Calculated properties

crystal	method	remark	thermochemical onset at 0 K [eV]
Ru⁺ + C6H6 + 2e⁻ product channel in the electron ionization of gas-phase Ru(C6H6)	PBE0-D3(BJ)//ωB97X-D3(BJ)	not checked against measurements; an atom's spin-orbit lowering may be too small	9.08